We ran r²SCAN on Co3Ga2Ge2 (Immm, #71) and found that its ε″ (interband, 0.5 eV) is 24, its ε″ (interband, 0.75 eV) is 16, its ε″ (interband, 1 eV) is 13, its ε″ (interband, 1.25 eV) is 17, its ε″ (interband, 1.5 eV) is 17 and its ε″ (interband, 2 eV) is 16.
We ran r²SCAN on Zr2VNi (P4/mmm, #123) and found that its ε″ (interband, 0.5 eV) is 91, its ε″ (interband, 0.75 eV) is 49, its ε″ (interband, 1 eV) is 28, its ε″ (interband, 1.25 eV) is 26, its ε″ (interband, 1.5 eV) is 29 and its ε″ (interband, 2 eV) is 22.
When Sc12Cu6In (Im-3) is calculated with r²SCAN, the ε″ (interband, 3 eV) is 6.8 and the ε″ (interband, 5 eV) is 7.1.
We ran r²SCAN on Ti4NiC2 (Cmcm) and found that its ε″ (interband, 3 eV) is 15 and its ε″ (interband, 5 eV) is 9.3.
When ScPdAgGa (F-43m, #216) is calculated with r²SCAN, the ε″ (interband, 0.5 eV) is 71, the ε″ (interband, 0.75 eV) is 30, the ε″ (interband, 1 eV) is 15, the ε″ (interband, 1.25 eV) is 33, the ε″ (interband, 1.5 eV) is 25 and the ε″ (interband, 2 eV) is 8.0.
When La3Pd2In9 (Immm, #71) is calculated with r²SCAN, the ε″ (interband, 0.5 eV) is 53, the ε″ (interband, 0.75 eV) is 40, the ε″ (interband, 1 eV) is 35, the ε″ (interband, 1.25 eV) is 33, the ε″ (interband, 1.5 eV) is 33 and the ε″ (interband, 2 eV) is 23.
When SrNiIrAs2 (I-4m2, #119) is calculated with r²SCAN, the ε″ (interband, 0.5 eV) is 41, the ε″ (interband, 0.75 eV) is 29, the ε″ (interband, 1 eV) is 22, the ε″ (interband, 1.25 eV) is 18, the ε″ (interband, 1.5 eV) is 13 and the ε″ (interband, 2 eV) is 9.9.
When SrNi2In9 (P6/mmm, #191) is calculated with r²SCAN, the ε″ (interband, 0.5 eV) is 95, the ε″ (interband, 0.75 eV) is 64, the ε″ (interband, 1 eV) is 63, the ε″ (interband, 1.25 eV) is 57, the ε″ (interband, 1.5 eV) is 46 and the ε″ (interband, 2 eV) is 23.
When Ta6IrSn (Pm-3) is calculated with r²SCAN, the ε″ (interband, 0.5 eV) is 86, the ε″ (interband, 0.75 eV) is 45, the ε″ (interband, 1 eV) is 29, the ε″ (interband, 1.25 eV) is 38, the ε″ (interband, 1.5 eV) is 44 and the ε″ (interband, 2 eV) is 38.
We ran r²SCAN on Ni3PdAl4 (P4/mmm, #123) and found that its ε″ (interband, 0.5 eV) is 18, its ε″ (interband, 0.75 eV) is 4.9, its ε″ (interband, 1 eV) is 2.1, its ε″ (interband, 1.25 eV) is 2.5, its ε″ (interband, 1.5 eV) is 3.7 and its ε″ (interband, 2 eV) is 4.9.
We ran r2SCAN+rVV10 on NiBi3 (P21/m, #11) and found that its ε″ (interband, 0.5 eV) is 65, its ε″ (interband, 0.75 eV) is 54, its ε″ (interband, 1 eV) is 46, its ε″ (interband, 1.25 eV) is 38, its ε″ (interband, 1.5 eV) is 30 and its ε″ (interband, 2 eV) is 23.
We ran r2SCAN+rVV10 on LaY4As5 (C2/m, #12) and found that its ε″ (interband, 3 eV) is 9.4 and its ε″ (interband, 5 eV) is 9.2.
When FeCo6 (R-3m, #166) is calculated with r²SCAN, the ε″ (interband, 0.5 eV) is 35, the ε″ (interband, 0.75 eV) is 23, the ε″ (interband, 1 eV) is 15, the ε″ (interband, 1.25 eV) is 8.4, the ε″ (interband, 1.5 eV) is 7.4 and the ε″ (interband, 2 eV) is 12.
When Sc5MoRu6 (Immm, #71) is calculated with r²SCAN, the ε″ (interband, 3 eV) is 19 and the ε″ (interband, 5 eV) is 15.
We ran r²SCAN on La4Ni3Au (Pmm2) and found that its ε″ (interband, 0.5 eV) is 60, its ε″ (interband, 0.75 eV) is 32, its ε″ (interband, 1 eV) is 24, its ε″ (interband, 1.25 eV) is 22, its ε″ (interband, 1.5 eV) is 22 and its ε″ (interband, 2 eV) is 20.
We ran r²SCAN on La2RuAu (Amm2, #38) and found that its ε″ (interband, 0.5 eV) is 28, its ε″ (interband, 0.75 eV) is 34, its ε″ (interband, 1 eV) is 44, its ε″ (interband, 1.25 eV) is 35, its ε″ (interband, 1.5 eV) is 26 and its ε″ (interband, 2 eV) is 18.